compound; space group; system; theory; remark; result
gaseous TiCl3(OSiH3); -; name: trichloro(siloxo)titanium; ωB97M-V//ωB97X-D3(BJ); not checked against measurements; "vertical ionisation energy (VIE) 11.44 eV; E(neutral) − E(anion) with both at the neutral equilibrium geometry 1.92 eV; EA (adiabatic) 2.67 eV"
interstitial H in amorphous InGaZnO4 of low density (5.53 g/cm³); -; 168-atom sample no. 5; DD-PBE0; "a learned potential made the glass; not checked against measurements"; "conduction band minimum minus the (+1/-1) transition level from the lowest formation energy over sites in each charge state (only the hydride included for -1) -0.22 eV; depth of the thermodynamic transition level ε(+1/-1) below the CBM, using the most stable site for each charge 0.03 eV"
H_i in a-In-Ga-Zn-O (In:Ga:Zn = 4:1:1); -; E_F at CBM, ½H₂ as reference state, 174-atom structure no. 2; r²SCAN; "a learned potential made the glass; not checked against measurements; includes a lasting rearrangement of the glass"; formation energy of the charge -1 defect at its most stable site as an OH group with two electrons trapped alongside 0.48 eV
0.5 ML O(3-fold hollow)/Mo(110)-(2×1); -; "surface Mo atom (bonded to O and 10 Mo, and to F of the adsorbate; 1.1 Å below the adsorbate-free surface's top heavy atom; one of 4 alike) beside reacted SF6 (split into F3S (on O) and 3 × F (on Mo)), surface concentration Γ = 0.89 nm⁻²"; r2SCAN on r2SCAN+rVV10 geometries; other products may be lower; "ground-state partial charge on Mo from Bader analysis 0.66 e; final-state Bader charge of Mo, including the core-hole charge 0.21 e; range (max − min) of Mo 3d5/2 shifts over like atoms in the initial-state approximation 0.27 eV"
bare AlN(10-10); -; "surface Al atom (bonded to 3 N, and to C of the adsorbate; 0.1 Å below the adsorbate-free surface's top heavy atom) beside intact adsorbed CO, coverage 1.08 per nm²"; HSE06 ΔSCF on r2SCAN+rVV10 geometries; its lab check passed, but had no case like this; Al 2p3/2 CLS relative to the substrate component 0.65 eV
gas-phase dissociative electron attachment e⁻ + InMe2(acac) → InMe(acac) + CH3⁻; -; acac: acetylacetonato; B2GP-PLYP-D3(BJ)//ωB97X-D3(BJ); not checked against measurements; E_th (thermochemical, 0 K) 2.81 eV
reaction Pt(CH3C(O)CHC(CH2)O)(acac)* → Pt(acac)* + CH3C(O)CHC(CH2)O* on Si-terminated PtSi(011) (axes b < a < c); -; acac: acetylacetonate; r2SCAN+rVV10//rev-vdW-DF2; this method puts whole depositions too far uphill; reaction energy relative to isolated adsorbed species, without coadsorbate interactions -1.36 eV
RuCl₄(a) + H(a) → RuCl₃(a) + HCl(a) on RuAl(100) (Al-terminated); -; -; RPBE//rev-vdW-DF2; "this method puts whole depositions too far uphill; a bond is so stretched that an adsorbate may be little more than its pieces"; reaction energy relative to isolated adsorbed species, without coadsorbate interactions 1.34 eV
tantalum metal; Im-3m, No. 229; C at an interstitial site (Cᵢ); r2SCAN + defect scattering theory; -; residual resistivity increase per at.% of defects, dilute limit 5.18 μΩ cm per at.%
the gas-phase ligand exchange Rh(hfac)(CO)2 + AlH3 → RhH(CO)2 + AlH2(hfac); -; hfac: hexafluoroacetylacetonate; PW6B95-D3(BJ)//ωB97X-D3(BJ); not checked against measurements; molar reaction enthalpy Δ_rH at T = 298 K -88.6 kJ mol⁻¹
α-cristobalite SiO2(101) with 4.9 single silanols per nm²; -; "C atom (in C2H2; bonded to H and C, and to Si of the surface) of reacted C2H2 (turned into C2H3O (with OH from the slab, on Si)), coverage 0.61 per nm²"; HSE06 ΔSCF on r2SCAN+rVV10 geometries; "its lab check passed, but had no case like this; other products may be lower"; E_B(C 1s) (adsorbate-free surface E_vac = 0, calibrated to one experimental line) 289.63 eV
Al₂O₃/Al₀.₂₅Ga₀.₇₅N(0001) interface; -; "O vacancy (charge 0; 4.8 Å into the amorphous Al2O3 from the interface at the Ga face (0001) of Al0.25Ga0.75N; nearest its centre are Al at 1.5 Å, Al at 1.7 Å and Al at 1.9 Å) in a stack"; PBEsol on HSE06 geometries; "atoms' shifts narrowly missed their lab check; one small model of the interface; the glass has partly ordered; atoms move off their sites"; "defect-induced ΔE_B(O 1s) (initial state, one atom 2.8 Å from the defect center, lower of 2 distinct values there) -0.10 eV; defect-induced initial-state O 1s binding-energy shift for one atom 2.8 Å from the defect center (higher-valued of 2 site types at that distance) 0.04 eV; defect-induced ΔE_B(O 1s) (initial state, one atom 2.9 Å from the defect center, lower of 2 distinct values there) -0.57 eV; mean defect-induced chemical shift of the oxygen 1s binding energy (initial state, 2 atoms, higher-valued of 2 environments at 2.9 Å from the defect centre) -0.30 eV; defect-induced ΔE_B(O 1s) (initial state, one atom 3.0 Å from the defect center, lower of 2 distinct values there) -0.17 eV; defect-induced initial-state O 1s binding-energy shift for one atom 3.0 Å from the defect center (higher-valued of 2 site types at that distance) 0.11 eV"
C vacancy in a stack of monoclinic HfO2(001) between Ti3AlC(001) electrodes; -; in the electrode, 2.0 Å from interface 1, coordinated by 6 Ti, 7.5×10¹³ cm⁻²; LAK; "one site in one model; only its sign was checked against measurements"; electron barrier shift (positive for an increase in effective work function) 0.02 eV
bulk CaF2; Fm-3m; etch reaction CaF2(s) + 2 CH4(g) → Ca(CH3)2(g) + 2 HF(g); RPBE//r2SCAN+rVV10; only r2SCAN+rVV10 has a lab check's verdict; net reaction energy per atom removed 8.58 eV
Sc substituting for Al at the 180° domain wall on (21-30) in wurtzite AlN; -; IDB*, 1 kink/2½ cells, kinks shift with the DW step, ε_biaxial = +2% ⊥ polar axis, q = 0, 1 defect/82 Å² of DW; r2SCAN+rVV10; not checked against measurements; "defect binding energy at the domain wall, where positive values favour binding 0.127 eV; unsigned energy difference of the defect between the two domains 0.000 eV"
a free-standing (110) film of 6 cation layers cut from tetragonal (P42/nmc) ZrO2; -; indexed on a 3.6 × 3.6 × 5.2 Å cell, at +1.5% biaxial strain, bare, held to its symmetry; HSE06 on r2SCAN+rVV10 geometries; "not checked against measurements; keeps its phase only while its symmetry is held; the k-mesh can miss a band edge"; "IP (average of both sides) 7.92 eV; EA (average of both surfaces) 3.41 eV; calculated bandgap energy (counting any surface states) 4.5 eV"
amorphous In-Zn oxide (In:Zn = 1:3); -; "Zn atom (bonded to 4 O; 3.10 Å from the defect) at an O vacancy holding two H (charge 0; as two H on metals; the missing O was bonded to 1 In and 3 Zn; nearest metals Zn at 2.1 Å, Zn at 2.1 Å, Zn at 2.3 Å, In at 2.3 Å and Zn at 3.2 Å)"; r²SCAN; "not checked against measurements; a learned potential made the glass; with the core hole its sign may differ"; "initial-state Zn 1s core-level binding energy shift relative to the Zn average in the defect-free film 0.47 eV; initial-state chemical shift of the Zn 1s XPS binding energy from the same atom's defect-free value 0.06 eV"
H interstitial in amorphous Ga₂O₃; -; model 1 (180 atoms/cell); HISS + transition-state theory with r2SCAN prefactors; "a learned potential made the glass; the activation energy is too high, to judge by measurements"; "E_a(D) of the defect (q = +1, 100–400 °C) 1.65 eV; lg(D_0 / cm² s⁻¹), charge state +1, Arrhenius fit over 100–400 °C -0.2"
amorphous Si₃N₄ bearing 4.3 fluorine atoms and 4.3 NH groups per square nanometer; -; reaction N-H* + HfCp(NMe2)3 → N-Hf(C5H5)(NMe2)2* + HNMe2 (HfCp(NMe2)3 = (cyclopentadienyl)tris(dimethylamido)hafnium), 1.16 nm² supercell, gas pressure 10 Pa; transition-state theory on ωB97M-V//r2SCAN+rVV10; "not checked against measurements; its edge-sharing tetrahedra may be unusually reactive; one patch of a glass that a learned potential made; other bonds change too; the slab has a lower form"; "E_a,des of the gaseous product at 250 °C (Arrhenius) 0.85 eV; log10 k_des (k_des in s⁻¹) for the gaseous product at 250 °C 11.6"
amorphous SiN:H network in which H makes up 20% of the atoms (Si₄₄N₆₂H₂₆ cell); -; one triplet O2 molecule, static geometry at the minimum-energy site of one simulation cell, centre 3.02 Å from the closest atom of the guest-free glass, closest contact O···H = 2.55 Å; r2SCAN+rVV10; "the glass is a bond-switching model; the search can miss sites where the gas takes an electron or reacts"; "guest harm. vib. freq. (highest, glass fixed) 1630 1/cm; 2nd highest harmonic frequency of the guest (host atoms fixed) 60 1/cm; 3rd largest harmonic wavenumber of the guest species with the host immobilized 40 1/cm; 4th highest harmonic vibrational wavenumber of the guest in the rigid glass 40 1/cm; 5th highest harmonic vibrational wavenumber of the guest in the rigid glass 30 1/cm"
fluorinated rutile-type SnO₂(110) bearing 4.7 terminal and 4.7 bridging F per nm², following O-to-F exchange of 4.7 O/nm² (2 F per O); -; removal of one surface atom as SnF4(g), lateral cell area of 1.29 nm²; RPBE//r2SCAN+rVV10; "not checked against measurements; a rebuilt layer, which a real surface needn't reach; an upper bound; sensitive to the slab's thickness"; lowest removal energy found among the sites, with any ligands supplied by the surface -0.21 eV
Al(CH₃)ClF adspecies on the Al termination of Al₃Ti(110); -; -; detailed balance with unit sticking on optB88-vdW//rev-vdW-DF2; the same calculation in rev-vdW-DF2 missed its lab check on binding energies; "log10 of the rate constant for desorption in s⁻¹ at 200 °C -1.2; log10 of the rate constant for desorption in s⁻¹ at 300 °C 2.0; log10 of the rate constant for desorption in s⁻¹ at 400 °C 4.2"
C adatom on Ir(111); -; -; r2SCAN+rVV10; not checked against measurements; adsorption energy referenced to the isolated gas-phase atom (negative if bound) -7.202 eV
clean Si(100)-p(2×2) surface with asymmetric dimers; -; F atom (bonded to Si, and to Si of the surface) of intact adsorbed SiMe3F, surface concentration Γ = 0.85 nm⁻²; r2SCAN on r2SCAN+rVV10 geometries; at best metastable, as a reacted form is lower; "ground-state partial charge on F from Bader analysis -0.92 e; final-state Bader charge of F, including the core-hole charge -0.13 e; increase in the adsorbate's Bader electron population with the core hole (an overestimate of the charge transfer) 0.12"